First-principles data

## orthorhombic PdP2 in Cmce
rev-vdW-DF2 results
formation energy per atom: -0.2 eV atom⁻¹

## orthorhombic Mg2WO5 in Cmcm
HSEsol results
formation energy per atom: -2.5 eV atom⁻¹

## GaCrVO4Br in C2/m
r2SCAN+U results
formation energy per atom: -2.1 eV atom⁻¹

## FeGaRh2O6 in R3
r2SCAN+U results
formation energy per atom: -1.4 eV atom⁻¹

## orthorhombic K2Co4AsTe3 in Amm2
r²SCAN results
formation energy per atom: -0.3 eV atom⁻¹

## Li2BC9 in Amm2
r²SCAN results
formation energy per atom: -0.1 eV atom⁻¹

## trigonal Ge3Si in P3m1
r2SCANh results
formation energy per atom: 0.0 eV atom⁻¹

## trigonal AuInBiAs in P-3m1
optB86b-vdW results
formation energy per atom: 0.2 eV atom⁻¹

## monoclinic MgThV2O8 in P2_1
r2SCAN+U results
formation energy per atom: -2.9 eV atom⁻¹

## monoclinic CaDy3WMn3B16 in Pm
r²SCAN results
formation energy per atom: -0.6 eV atom⁻¹

## CuAu-ordered CuAlSe2
r2SCAN+rVV10 results
formation energy per atom: -0.7 eV atom⁻¹

## cubic CdMnFe4O8 in F-43m
r2SCAN+U results
formation energy per atom: -1.7 eV atom⁻¹

## cubic Mg3GeBr3 in Pm-3m
PBEsol results
formation energy per atom: -0.8 eV atom⁻¹

## monoclinic Tl4CdNb2O8 in C2
HSE06 results
formation energy per atom: -1.7 eV atom⁻¹

## monoclinic BaHgSnP2 in Cc
r2SCANh results
formation energy per atom: -0.6 eV atom⁻¹

## tetragonal TaBeB in I4_1md
r²SCAN results
formation energy per atom: -0.7 eV atom⁻¹

## cubic Ba3Lu2Mg2Zn3O11 in F-43m
r²SCAN results
formation energy per atom: -2.7 eV atom⁻¹

## KGa3Al2SnP6 in P3m1
HSE06 results
formation energy per atom: -0.5 eV atom⁻¹

## orthorhombic AgGaHfS4 in Imma
r2SCAN+rVV10 results
formation energy per atom: -1.0 eV atom⁻¹

## cubic Zn4B6O13 in I-43m
r²SCAN results
formation energy per atom: -2.3 eV atom⁻¹

## orthorhombic Sc15CO6N8 in Immm
r²SCAN results
formation energy per atom: -2.6 eV atom⁻¹

## monoclinic CrVO2(OH)2 in C2/m
r2SCAN+U+rVV10 results
formation energy per atom: -2.0 eV atom⁻¹

## NiCrO4 in Cmcm
r²SCAN results
formation energy per atom: -1.7 eV atom⁻¹

## orthorhombic Ba3Pd2S in Pmmn
r²SCAN results
formation energy per atom: -1.2 eV atom⁻¹

## orthorhombic ScTi2N3 in Immm
PBEsol results
formation energy per atom: -2.0 eV atom⁻¹

## monoclinic Y2Hf2N3 in C2/m
r²SCAN results
formation energy per atom: -1.7 eV atom⁻¹

## tetragonal CaPd6CdC in P4mm
r²SCAN results
formation energy per atom: -0.3 eV atom⁻¹

## Ca5V3O13 in P63/m
r²SCAN results
formation energy per atom: -3.0 eV atom⁻¹

## orthorhombic Y3Se4 in Cmmm
r2SCAN+rVV10 results
formation energy per atom: -2.2 eV atom⁻¹

## hexagonal SrAuHg4 in P-6
r²SCAN results
formation energy per atom: -0.3 eV atom⁻¹

## tetragonal DyCuAl3 in I4mm
PBEsol results
formation energy per atom: -0.4 eV atom⁻¹

## K14TlY10Sc5S30 in C2
r²SCAN results
formation energy per atom: -2.1 eV atom⁻¹